First-principles data

formula  case  method  remark  ΔG° at 25 °C [kJ/mol]
aqueous conversion of [MoO3(C2H3O2)2(H2O)]²⁻ (distorted octahedral, singlet, ligand bound by 2 carboxyl O) to [MoO3(C2H3O2)2]²⁻ (octahedral, singlet, ligand bound by 3 carboxyl O)  balanced by liquid water; ligand, in any protonation state: acetate  ωB97M-V/SMD//B3LYP-D4 with no outer waters  not checked against measurements  -9.2
the aqueous conversion of [Co(OH)(H2O)5]⁺ (octahedral, quartet) to [Co(OH)(H2O)4]⁺ (trigonal bipyramidal, quartet)  balanced by liquid water  LC-ωPBE-D3(BJ)/SMD//B3LYP-D4 with no outer waters  not checked against measurements  -1.8
aqueous conversion of [Pb(HO2)(OH)(H2O)2] (distorted seesaw, singlet, ligand bound by 1 O, protonated at O) to [Pb(H2O2)(OH)2] (trigonal pyramidal, singlet, ligand bound by 1 OH, protonated at O and coordinated O)  balanced by liquid water; ligand, in any protonation state: peroxide  ωB97M-V/SMD//B3LYP-D4 with no outer waters  not checked against measurements  0.9
[AlF(OH)(H₂O)₄]⁺(aq) → [AlF(OH)(H₂O)₃]⁺(aq) step (octahedral → TBP, both in the singlet state)  balanced with H2O(l)  LC-ωPBE-D3(BJ)/SMD//B3LYP-D4 with no outer waters  not checked against measurements  8.1
aqueous conversion of [Co(C3H6NO2)(H2O)4]⁺ (octahedral, quartet, ligand bound by 1 amine N and 1 carboxyl O) to [Co(C3H7NO2)(OH)(H2O)4]⁺ (octahedral, quartet, ligand bound by 1 carboxyl O, protonated at amine N)  balanced by liquid water; ligand, in any protonation state: β-alaninate  ωB97M-V/SMD//B3LYP-D4 with no outer waters  not checked against measurements  32.7
the aqueous conversion of [Cu(SO4)(OH)(H2O)4]⁻ (octahedral, doublet, ligand bound by 1 sulfuryl O) to [Cu(SO4)(OH)(H2O)3]⁻ (square pyramidal, doublet, ligand bound by 1 sulfuryl O)  balanced by liquid water; ligand, in any protonation state: sulfate  ωB97M-V/SMD//B3LYP-D4 with 12 explicit outer waters and a learned potential's vibrations  not checked against measurements; unsure by about 10 kJ/mol  6.0
aqueous conversion of [Ni(NH3)(OH)(H2O)4]⁺ (octahedral, triplet) to [Ni(NH3)(OH)(H2O)3]⁺ (square pyramidal, triplet)  balanced with H2O(l)  ωB97M-V/SMD//B3LYP-D4 with no outer waters  not checked against measurements  9.3
the aqueous conversion of [Co(C3H6NO2)(H2O)4]⁺ (octahedral, quartet, ligand bound by 1 amine N and 1 carboxyl O) to [Co(C3H6NO2)(H2O)5]⁺ (octahedral, quartet, ligand bound by 1 amine N)  balanced by liquid water; ligand, in any protonation state: L-alaninate  ωB97M-V/SMD//B3LYP-D4 with no outer waters  not checked against measurements  37.9
aqueous conversion of [Sn(H3SiO4)(H2O)4]⁺ (roughly square pyramidal, singlet, ligand bound by 1 O, protonated at O ×3) to [Sn(H3SiO4)(H2O)3]⁺ (seesaw, singlet, ligand bound by 1 O, protonated at O ×3)  balanced by liquid water; ligand, in any protonation state: silicate  LC-ωPBE-D3(BJ)/SMD//B3LYP-D4 with no outer waters  not checked against measurements  -14.0
the aqueous conversion of [Ge(C2O4)2(H2O)2] (octahedral, singlet, ligand bound by 4 carboxyl O) to [Ge(C2HO4)(C2O4)(OH)(H2O)2] (octahedral, singlet, ligand bound by 3 carboxyl O, protonated at carboxyl O)  balanced by liquid water; ligand, in any protonation state: oxalate  r²SCAN-D4/SMD//B3LYP-D4 with no outer waters  not checked against measurements  19.9
aqueous conversion of [Sr(H2O)9]²⁺ (tricapped trigonal prismatic, singlet) to [Sr(H2O)7]²⁺ (capped trigonal prismatic, singlet)  balanced with H2O(l)  PBE0-D3(BJ)/SMD//B3LYP-D4 with no outer waters  not checked against measurements  -6.0
[ReO₃F(H₂O)₂](aq) (distorted Oh, singlet) → [ReO₃F(H₂O)](aq) (TBP, singlet)  balanced with H2O(l)  PBE0-D3(BJ)/SMD//B3LYP-D4 with no outer waters  not checked against measurements  5.2
the aqueous conversion of [Ce(H2O)9]⁴⁺ (tricapped trigonal prismatic, singlet) to [Ce(H2O)8]⁴⁺ (square antiprismatic, singlet)  balanced by liquid water  ωB97M-V/SMD//B3LYP-D4 with 12 explicit outer waters and a learned potential's vibrations  not checked against measurements; unsure by about 10 kJ/mol  7.0
aqueous conversion of [FeCl3(H2O)3]⁻ (octahedral, quintet) to [FeCl3(H2O)]⁻ (tetrahedral, quintet)  balanced with H2O(l)  ωB97M-V/SMD//B3LYP-D4 with 12 explicit outer waters and a learned potential's vibrations  not checked against measurements; unsure by about 10 kJ/mol  23.0
aqueous conversion of [Zr(C2H3O2)(OH)4(H2O)]⁻ (distorted octahedral, singlet, ligand bound by 1 carboxyl O) to [Zr(C2H3O2)(OH)4]⁻ (octahedral, singlet, ligand bound by 2 carboxyl O)  balanced by liquid water; ligand, in any protonation state: acetate  PBE0-D3(BJ)/SMD//B3LYP-D4 with no outer waters  not checked against measurements  2.8
conversion of singlet octahedral [GeCl₄(OH)(H₂O)]⁻ to singlet trigonal bipyramidal [GeCl₄(OH)]⁻ in aqueous solution  balanced with H2O(l)  r²SCAN-D4/SMD//B3LYP-D4 with no outer waters  not checked against measurements  -20.3
aqueous conversion of [Fe(CN)(H2O)5]⁺ (octahedral, quintet, ligand bound by 1 C) to [Fe(CN)(H2O)4]⁺ (trigonal bipyramidal, quintet, ligand bound by 1 C)  balanced by liquid water; ligand, in any protonation state: cyanide  LC-ωPBE-D3(BJ)/SMD//B3LYP-D4 with no outer waters  not checked against measurements  6.6
aqueous conversion of [FeF2(H2O)4]⁺ (octahedral, sextet) to [FeF2(H2O)5]⁺ (pentagonal bipyramidal, sextet)  balanced with H2O(l)  LC-ωPBE-D3(BJ)/SMD//B3LYP-D4 with no outer waters  not checked against measurements  55.5
aqueous conversion of [WO(O2)3]²⁻ (roughly pentagonal bipyramidal, singlet, ligand bound by 6 O) to [WO(HO2)(O2)2(OH)]²⁻ (pentagonal bipyramidal, singlet, ligand bound by 5 O, protonated at O)  balanced by liquid water; ligand, in any protonation state: peroxide  PBE0-D3(BJ)/SMD//B3LYP-D4 with no outer waters  not checked against measurements  17.8
the aqueous conversion of [Ni(C2H7NO)2(H2O)2]²⁺ (octahedral, triplet, ligand bound by 2 alcohol OH and 2 amine N, protonated at coordinated alcohol O ×2) to [Ni(C2H7NO)2(H2O)3]²⁺ (octahedral, triplet, ligand bound by 1 alcohol OH and 2 amine N, protonated at alcohol O and coordinated alcohol O)  balanced by liquid water; ligand, in any protonation state: ethanolamine  PBE0-D3(BJ)/SMD//B3LYP-D4 with no outer waters  not checked against measurements  13.4
the aqueous conversion of [YF(OH)(H2O)6]⁺ (dodecahedral, singlet) to [YF(OH)(H2O)5]⁺ (capped octahedral, singlet)  balanced by liquid water  r²SCAN-D4/SMD//B3LYP-D4 with no outer waters  not checked against measurements  1.8
aqueous conversion of [NbO(C4H4O6)(OH)2]⁻ (distorted octahedral, singlet, ligand bound by 1 alcohol OH and 2 carboxyl O, protonated at alcohol O and coordinated alcohol O) to [NbO(C4H4O6)(OH)2]⁻ (octahedral, singlet, ligand bound by 1 alcohol O and 2 carboxyl O, protonated at alcohol O and carboxyl O)  ligand, in any protonation state: L-tartrate  PBE0-D3(BJ)/SMD//B3LYP-D4 with no outer waters  not checked against measurements  -2.3
aqueous conversion of [RuF(OH)3(H2O)2] (octahedral, triplet) to [RuF(OH)3(H2O)2] (octahedral, singlet)  -  PBE0-D3(BJ)/SMD//B3LYP-D4 with no outer waters  not checked against measurements  42.0
aqueous conversion of [Hg(CH3N5)(OH)(H2O)2]⁺ (distorted seesaw, singlet, ligand bound by 1 ring N, protonated at ring N) to [Hg(CH3N5)(OH)(H2O)]⁺ (T-shaped, singlet, ligand bound by 1 ring N, protonated at ring N)  balanced by liquid water; ligand, in any protonation state: 5-aminotetrazolate  PBE0-D3(BJ)/SMD//B3LYP-D4 with no outer waters  not checked against measurements  -8.1